Simulation summary

| formula | space group | functional | shear modulus [GPa] | Young's modulus [GPa] |
|---|---|---|---|---|
| Ga1 Mn5 | Cmmm | r2SCAN | 54 | 134 |